{"compound": "Hg3Mg5S7Se", "space_group": "P3m1", "method": "r2SCAN", "hole effective mass (harmonic mean over directions) [m_e]": 0.464}